Calculated properties

We ran HISS on V_O near the Al2SiO5/GaN(0001) interface (depth 3.7 Å in a-Al2SiO5 from interface 2 (N-face GaN (000-1) against Al2SiO5), site coordinated by 1 Al and 1 Si) (remark: one site in one model; includes a wider rearrangement of the stack; not converged with the cell's size; a lower structure may be missing; the same calculation in HSE06 missed its lab check) and found that its E(+2/0) − E_V, with E_V of GaN is 3.63 eV.
When atomic F on the Si/Ti-terminated C54-TiSi2(131) surface (axes a < b < c, the most weakly bound atom of an adsorbed layer of 9.5 F atoms/nm² (7 per cell), with the others left on the surface, most stable site) is calculated with rev-vdW-DF2 (remark: metastable, as a structure with a displaced host atom lies lower), the Δr_max of the host atoms (due to all F in the cell) is 0.30 Å and the host-lattice strain energy per cell due to all F atoms is 0.98 eV.
We ran DFT-r2SCAN on an O atom (bonded to 1 In and 2 Ga; 3.02 Å from the defect) at interstitial H (charge +1; as a hydroxyl; nearest metals Ga at 2.5 Å, Ga at 2.7 Å, Ga at 2.7 Å, In at 2.7 Å and Ga at 3.3 Å) in a-In-Ga-O (cation ratio In:Ga = 1:2) (remark: such values missed their lab check; a learned potential made the glass) and found that its C_Q (e²qQ/h) of ¹⁷O is 3.75 MHz and its quadrupolar asymmetry parameter η_Q is 0.76.
When α-cristobalite SiO2(101) with 4.9 OCH3 per nm² and adsorbed HBr (coverage 0.61 per nm², reacted: split into CH3Br (with CH3 from the surface, unbound) and H (on O), 1 Br-H bond opened) is calculated with r²SCAN+rVV10 (remark: not checked against measurements; other products may be lower), the energy of reactive adsorption from the gas phase, negative for exothermic adsorption is -0.81 eV.
When the reaction Hf* + 4 F* + Hdmae(g) → Hf vacancy + HfF3(dmae)(g) + HF(g) (dmae = 2-dimethylaminoethoxide) at a top Hf atom (originally bonded to 6 F) on (100) facet of HfF4 (A = 1.52 nm² per surface cell) is calculated with ωB97M-V//r²SCAN+rVV10 (remark: r2SCAN+rVV10 missed its lab check on which materials etch), the overall reaction energy, normalized per atom removed is 3.30 eV.
We ran ωB97M-V//r²SCAN+rVV10 on HfCp(NMe2)3 adsorbed on Ge(100)-(2×1), with one OH and one H on each dimer, and every OH on the same side of the row (molecularly adsorbed at 0.78 per nm²) (remark: not checked against measurements; partly dissociated, with a bond stretched by over 18%; at best metastable, as a reacted form is lower in r2SCAN+rVV10) and found that its adsorption energy E_ads (negative = exothermic) is -1.15 eV.
We ran DD-RSH-CAM on a barium-on-zinc substitution (Ba_Zn) in rhombohedral ZnInGaO4 (indium gallium zinc oxide) in R3m (remark: this charge state isn't settled) and found that its r_min(Ba–O), charge state q = +2 is 2.35 Å and its off-centre displacement of the Ba atom at charge +2 is 1.00 Å.
We ran HSE06 ΔSCF on r²SCAN geometries on an O atom (of a hydroxyl; neighbours Ga at 1.90 Å (which has 4 O), Zn at 2.19 Å (4 O), Zn at 2.41 Å (4 O); H at 0.991 Å; 0.99 Å from the defect) at interstitial H (charge +1; as a hydroxyl; nearest metals Zn at 2.4 Å, Ga at 2.5 Å, Zn at 2.6 Å, Zn at 2.6 Å and Zn at 2.8 Å) in a-Ga-Zn-O (cation ratio Ga:Zn = 1:5) (remark: a learned potential made the glass; includes a lasting rearrangement of the glass; without the cell's charged background, about 0.2 eV higher per unit of positive charge) and found that its O 1s core-level binding energy shift relative to the O average in the defect-free film is 1.86 eV.
When interstitially incorporated Co in amorphous MgSiO3 (q = +1, average of the lowest-energy sites of the cells) is calculated with DFT-r2SCAN (remark: a learned potential made the glass), the electrons lost by Co according to Bader charge analysis is 0.74 e and the M_tot is 2 μB.
When an extra carbon atom in an interstitial position near the Al2O3/SiC(0001) boundary (4H polytype) (0.6 Å inside the a-Al2O3 layer from interface 2, the (000-1) C face of 4H-SiC, (1 C, 1 O) bonding in the +2 charge state, (1 Al, 1 C, 1 O) in the -4 charge state) is calculated with DFT-HSE06 (remark: one site in one model; a metastable level; the glass itself may hold the carrier; includes a wider rearrangement of the stack; this method missed its lab check), the 0/-1 trap level above the valence band edge of 4H-SiC is 3.00 eV, the ε(0/-1) relative to the conduction band minimum of 4H-SiC, measured downward is 0.14 eV, the E_t − E_v (0/-1), a-Al2O3 is 5.38 eV and the CTL (0/-1) depth below the a-Al2O3 CBM is 0.05 eV.
We ran HISS on the calcium–vacancy complex (Ca_Ga–V_Ga) in monoclinic gallium oxide (4-fold O-coordinated Ga site (mean distance 1.84 Å) and 6-fold O-coordinated Ga site (mean distance 2.00 Å), total magnetic moment 1 μB for q = +1 and 2 μB for q = 0) (remark: the same atoms are lower as another defect; the spin is unsure; may be a broken-symmetry spin state; such values missed their lab check) and found that its vertical PL energy, conduction band electron captured by the defect at q = +1 is 2.18 eV and its E_abs for electron photoemission to the conduction band from q = 0 (vertical) is 5.11 eV.
We ran PBEsol on HSE06 geometries on W on Ti's site in tetragonal SrTiO3 in I4/mcm (charge +1, spin 1/2, about C1 symmetry, nucleus: W with 6 O at 1.88 to 1.97 Å, part of the defect and with the most spin) (remark: transition-metal guests' couplings missed their lab check; much of the isotropic part may be the PAW potential's error; the PAW potential made test molecules' isotropic parts too large; some of the distortion may be the host's own; the orbital term is left out, and may be large; the isotropic part lacks core polarization) and found that its isotropic hyperfine parameter a for ¹⁸³W is -38.5 MHz.
We ran ωB97M-V//r²SCAN+rVV10 on EtSH adsorbed on β-Si3N4(0001) with 6.0 Cl and 6.0 NH per nm² (coverage 0.67 per nm², intact) (remark: not checked against measurements) and found that its adsorption energy E_ads (negative = exothermic) is -0.31 eV.
When one Pt adatom on strained Ag(111) (ε_xx = ε_yy = +3%) is calculated with RPBE (remark: the same calculation in r2SCAN+rVV10 missed its lab check on metal adatoms), the atomic adsorption energy with respect to the isolated atom (negative means binding) is -3.317 eV.
When an O atom (of a hydroxyl; neighbours Ga at 1.87 Å (which has 4 O), In at 2.19 Å (5 O); H at 0.999 Å; 1.0 Å from the defect) at interstitial H (charge +1; as a hydroxyl; nearest metals Ga at 2.4 Å, In at 2.6 Å, Ga at 2.7 Å, Ga at 2.9 Å and Ga at 3.0 Å) in a-In-Ga-O (cation ratio In:Ga = 1:5) is calculated with DFT-r2SCAN (remark: not checked against measurements; a learned potential made the glass; without the cell's charged background, about 0.2 eV higher per unit of positive charge; with the core hole its sign may differ), the O 1s XPS binding energy shift (initial-state approximation) referenced to the mean of all O sites in the defect-free film is 0.72 eV and the O 1s BE shift (initial state only, same atom, defective minus pristine) is 0.84 eV.
We ran r²SCAN on HSE06 geometries on the lithium–sodium complex (Li_Zn–Na_Zn) in wurtzite zinc oxide (charge -1, spin 1/2, about C1 symmetry, nucleus: Li with 4 O at 1.92 to 2.04 Å, part of the defect, 2.04 Å from the atom with the most spin) and found that its isotropic HFCC of ⁷Li is -2.77 MHz, its ⁷Li dipolar hyperfine coupling T (A∥ = a_iso + 2T) is 1.59 MHz, its quadrupole coupling constant χ(⁷Li) is -0.14 MHz and its local spin population from Voronoi analysis is -0.003 electrons.